| formula | symmetry | system | functional | remark | result |
|---|---|---|---|---|---|
| Pt(111)/Pca2_1-Hf0.5Zr0.5O2(111)/Pt(111) junction in short circuit | - | 6 cation planes thick, ordered alloy, fcc Pt strained to fit the film, abrupt single-domain model, polarization counted from cubic fluorite, with Nb in place of all the outermost cations and 1/2 O added for each outermost cation at its top interface | RPBE on r2SCAN+rVV10 geometries | not checked against measurements; an electrode reconstructed; rough, as the potential in the film isn't linear | difference between the polarities in the two interfaces' mean electron barrier (polarized up minus down) 0.02 eV |
| an O vacancy holding one H in amorphous In-Ga-Sn-Zn oxide (In:Ga:Sn:Zn = 2:1:1:2) | - | charge -1, with H bonded to Ga at 1.62 Å, Sn at 1.86 Å, and 2.54 Å from the nearest O | r2SCAN | a learned potential made the glass; this method's wavenumbers just missed their lab check | highest harmonic wavenumber of H 2005 cm-1; Bader charge of H -0.49 e |
| Si(110) surface with each topmost Si atom bonded to one H atom | - | etch step (*Si)(*SiH)2Si• + CF3I(g) → (*Si)(*SiH)2SiI + CF3(g) (the dangling bond taking I from CF3I), 1.25 nm² cell | HSE06-D3(BJ)//r2SCAN+rVV10 with a ωB97M-V cluster correction | r2SCAN+rVV10 missed its lab check on barriers; a barrierless path may exist; semilocal DFT tends to lower or remove radicals' barriers; the saddle may be that of another motion | activation barrier (from the adsorbed state) 0.02 eV; transition-state energy (relative to the separated reactants) -0.27 eV; reverse barrier (from the adsorbed products) 0.50 eV; overall barrier (largest rise from any state to a later one, desorption included) 0.11 eV |
| MgZnO2 in space group Pmc2₁ with 3.12% Zr substitution on the Mg sublattice, 6.6×10²⁰ cm⁻³ | - | ordered alloy, periodic array of neutral dopants, at the undoped r2SCAN lattice, no spin-orbit coupling | LAK on r2SCAN geometries | the same calculation in HSE06 missed its lab check | Fermi level above the valence band edge 3.874 eV; rise of the absorption edge 1.029 eV; optical effective mass of the electrons 0.507 m_e; unscreened plasma energy 1.90 eV |
| diamond (carbon) | - | nearest-neighbor S_C–H_i pair, net spin 0 μB at charge +1 and 1 μB at charge 0 | HSE06 | the carrier changes its orbital on the way; such barriers missed their lab check, and real ones can be far lower | Marcus capture barrier (electron capture at charge +1) 0.34 eV |
| NiSi2 | Fm-3m | Hf migration by the vacancy mechanism, on Ni's site, paired with a vacancy of Ni, rich limits set by the pure elements or spontaneous vacancies, ignoring other compounds | RPBE on r2SCAN geometries | the same calculation in r2SCAN missed its lab check; diffusion in real samples may be far faster | activation energy of diffusion with equilibrium vacancies (Ni-rich) 3.70 eV; activation energy of diffusion with equilibrium vacancies (Si-rich) 2.76 eV |
| a-InZnO (In:Zn = 5:1) | - | O atom (neighbours Zn at 2.06 Å (which has 5 O), In at 2.15 Å (5 O), In at 2.24 Å (6 O), In at 2.40 Å (5 O); 3.84 Å from the defect) at an O vacancy (charge 0; the missing O was bonded to 4 In; nearest metals In at 1.8 Å, In at 2.0 Å, In at 2.8 Å, In at 2.8 Å and In at 3.7 Å), 1 eV broadening, energy scale calibrated to ZnO's measured peak | r2SCAN with a full core hole | not checked against measurements; a learned potential made the glass; the structure isn't a minimum in HSE06; it may ionize in a larger cell; includes a lasting rearrangement of the glass | peak cross-section of the O K-edge absorption (1st of 3 peaks) 0.94 Mb; peak cross-section of the O K-edge absorption (2nd of 3 peaks) 0.87 Mb; peak cross-section of the O K-edge absorption (3rd of 3 peaks) 0.78 Mb |
| clean MgO(100) surface | - | ligand transfer O* + PF5 → O-PF4* + F*, which hands F to a top Mg atom (originally bonded to 5 O), 1.41 nm² cell | rev-vdW-DF2//r2SCAN+rVV10 | not checked against measurements; a higher saddle may lie on the way; a lower path may exist; includes a rearrangement of the surface; the saddle covers only part of the step; the saddle may be that of another motion | reverse barrier 0.24 eV |
| amorphous In-Ga-Zn oxide (In:Ga:Zn = 2:3:1) | - | H atom (neighbours In at 1.72 Å (which has 5 O); nearest O at 2.59 and 2.60 Å) at interstitial H (charge -1; as H on metal; nearest metals In at 1.7 Å, In at 3.0 Å, Ga at 3.1 Å, Ga at 3.3 Å and Ga at 3.6 Å) | HSE06 on r2SCAN geometries | such values missed their lab check, which had only other elements; a learned potential made the glass; usually not the lowest form at this charge | quadrupole coupling C_Q of ²H 0.061 MHz; field-gradient asymmetry η 0.09 |
| the reaction MoO2I2* → MoOI2* + O* on Mo(110) precovered with 7.1 CH3 per nm² | - | 1.12 nm² cell | rev-vdW-DF2 | the saddle has no imaginary mode on a rigid slab | Mo-O distance in the transition state (breaking bond) 3.03 Å; net Bader charge on the adsorbate in the transition state -2.14 e; zero-point correction to the forward barrier -0.02 eV |
| a-InGaO (In:Ga = 1:5) | - | Ga atom (with a share of the trapped electrons; neighbours O at 1.93, 1.94 and 2.00 Å; nearest metal Ga at 2.41 Å; 2.58 Å from the defect) at interstitial H (charge -1; as a hydroxyl; nearest metals Ga at 2.3 Å, Ga at 2.5 Å, Ga at 2.6 Å, Ga at 2.7 Å and Ga at 2.9 Å) | r2SCAN | not checked against measurements; a learned potential made the glass; metals trap two of the electrons, and in HSE06 such forms are almost never as stable as charge +1; includes a lasting rearrangement of the glass; without the cell's charged background, about 0.2 eV higher per unit of positive charge; with the core hole its sign may differ | initial-state Ga 1s binding-energy shift (relative to its element's mean in the defect-free film) -0.04 eV; initial-state Ga 1s binding-energy shift (relative to the same atom without the defect) 0.06 eV |
| β-Si3N4(0001) with 6.0 F and 6.0 NH per nm² | - | etch step (*N)2SiF2 + COF2(g) → (*N)SiF3 + *N(COF) (COF2 breaking the Si-N back bond; once the site has reacted with 1 HF; the site also has a dative bond to *NH2), 1.50 nm² cell | RPBE//r2SCAN+rVV10 | not checked against measurements | adsorption energy before reaction (negative if bound) 0.15 eV; reaction energy (from the separated reactants to the product) 1.38 eV |
| boron nitride (BN) | P6_3mc | wurtzite structure, in shear on (0001) along [1-100], other stresses relaxed | r2SCAN | - | true shear stress (at 21% shear strain) 62.7 GPa; true shear stress (at 24.5% shear strain) 68.7 GPa |
| insertion channel of the gas-phase SiF2 + SiH(CH3)3 reaction leading to CH3Si(CH3)2SiHF2 | - | - | r2SCAN-D4//ωB97X-D3(BJ) | the same calculation in ωB97M-V missed its lab check on activation energies | activation enthalpy at 298 K (from separated reactants, singlet path) 64.5 kJ/mol |
| diantimony tritelluride (Sb2Te3) | - | Te recoil, tetradymite structure, bonded to 3 Sb, 140-atom cell at 0 K, at r2SCAN+rVV10's lattice, kicked about 3° off [11-20], 42° from pointing at a bonded neighbour, on a line that passes 0.2 Å from the Te atom 4.3 Å ahead | r2SCAN molecular dynamics | - | greatest kinetic energy of any other atom (after a recoil of 14.3 eV) 5.0 eV |
| H interstitial near the o-HfO2(100)/a-SiO2 interface | - | 1.0 Å into the amorphous SiO2 from interface 2, bonded to 1 O at charge +1, bonded to 1 Hf + 1 Si at charge -1 | HSE06 | one site in one model; a metastable level; the H stays a proton, with its electrons on the stack's own atoms; this method missed its lab check; includes rebonding | vertical level above valence band of orthorhombic HfO2 (charge -1 to 0) 0.18 eV; relaxation energy after the vertical transition (charge -1 to 0) 3.40 eV; mass-weighted displacement ΔQ between the charge states (0/-1) 11.6 amu^½ Å |
| short-circuited Pt(111)/wurtzite Al0.67Sc0.33N(0001)/Pt(111) capacitor | - | 8 cation planes thick, ordered alloy with zigzag chains of the rarer cation, fcc Pt strained to fit the film, abrupt single-domain model, polarized from bottom to top, with one N moved from the film's outermost layer into the electrode at the top interface, one per 55 Å², neutral cell, planes counted from the interface that the polarization points away from | r2SCAN+rVV10 | not checked against measurements | defect-induced band shift relative to the Fermi level in cation plane 7 -0.81 eV; defect-induced band shift relative to the Fermi level in cation plane 8 -0.61 eV |
| bulk GaAs (F-43m) in which 3.12% of the arsenic sites are occupied by tin (impurity density 6.9×10²⁰ cm⁻³) | - | periodic array of neutral dopants, at the undoped r2SCAN lattice, no spin-orbit coupling | TASK on r2SCAN geometries | not checked against measurements | Fermi level below the valence band edge (undoped host with as many holes in jellium) 0.235 eV |
| (100)-oriented Si0.5Ge0.5 in the 2×1 dimer reconstruction with one chemisorbed Cl at every dimer atom | - | C atom (in C5H5; bonded to H and 2 C; one of 3 alike) of reacted MgCp2 (turned into C10H10ClMg (with Cl from the slab, on Cl and Si)), coverage 0.82 per nm² | r2SCAN ΔSCF on r2SCAN+rVV10 geometries | not checked against measurements; one random arrangement of the alloy; other products may be lower; less sure, as electrons probably drifted into a level that the hole pulls down | core-level C 1s binding-energy shift (relative to C bonded to H, 2 C and Mg in gaseous MgCp2) -0.27 eV; final-state (screening) part of the C 1s shift (relative to C bonded to H, 2 C and Mg in gaseous MgCp2) -1.94 eV |
| 4H-carborundum | - | nearest-neighbor Be_Si–F_C pair, 4H polytype, charge +1, on the C site with 4 Si at 1.89 Å and the Si site with 4 C at 1.89 to 1.90 Å | r2SCAN | such values missed their lab check | initial-state C 1s binding-energy shift from the perfect crystal (mean over 2 atoms 3.4 Å from the defect's centre) 0.74 eV; initial-state Si 2p binding-energy shift from the perfect crystal (mean over 2 atoms 3.5 Å from the defect's centre) 0.00 eV; initial-state Si 2p binding-energy shift from the perfect crystal (mean over 2 atoms 3.8 Å from the defect's centre) 0.04 eV; initial-state C 1s binding-energy shift from the perfect crystal (mean over 2 atoms 3.9 Å from the defect's centre) 0.67 eV; initial-state C 1s binding-energy shift from the perfect crystal (one atom 4.0 Å from the defect's centre) 0.81 eV |
| alpha-Al2O3 | R-3c | Ge on Al's site next to La on Al's site, charge 0, spin 1/2, about C1 symmetry, nucleus: O with 2 Al at 1.81 to 1.94 Å, 1 Ge at 1.98 Å and 1 La at 2.15 Å, 1.98 Å from the atom with the most spin | HSE06 | this charge is never the stable one | net p spin on the atom (in its PAW sphere) 0.049 electrons |
| aluminium nitride (AlN) | P6_3mc | periodically ordered alloy containing 1 C_N per 8 N lattice sites, wurtzite structure, neutral Al8N7C cell of symmetry Cm, in tension along [0001], other stresses relaxed | r2SCAN | the structure may change to another form before the highest stress; the cell distorts with no load, and only one orientation of that was followed; on a k-mesh that may miss the band edges | theoretical band gap (from the highest filled to the lowest empty level, so zero if the guest adds carriers, at 5.9% tensile strain) 0.00 eV; theoretical band gap (from the highest filled to the lowest empty level, so zero if the guest adds carriers, at 8.4% tensile strain) 0.00 eV; theoretical band gap (from the highest filled to the lowest empty level, so zero if the guest adds carriers, at 10.9% tensile strain) 0.00 eV; theoretical band gap (from the highest filled to the lowest empty level, so zero if the guest adds carriers, at 13.4% tensile strain) 0.00 eV; theoretical band gap (from the highest filled to the lowest empty level, so zero if the guest adds carriers, at 15.9% tensile strain) 0.00 eV |
| hafnium zirconate (HfZrO4) | Pc | nearest-neighbor La_Zr–Sc_Hf pair, polar orthorhombic phase, Hf and Zr in alternate (001) planes, charge 0, atom: Sc with 7 O at 2.01 to 2.31 Å, part of the defect | r2SCAN | - | Bader charge of Sc (ground state) 2.09 e |
| zinc-blende aluminium arsenide | F-43m | vacancy-mediated Ti diffusion on the Al sublattice, path: the lowest for long-range travel, charge -2 | PBEsol | not checked against measurements | lowest principal value of the saddle's elastic dipole less the ground state's orientation average (positive if it expands the crystal) -5.6 eV; middle principal value of the saddle's elastic dipole less the ground state's orientation average (positive if it expands the crystal) -2.3 eV; highest principal value of the saddle's elastic dipole less the ground state's orientation average (positive if it expands the crystal) 2.7 eV |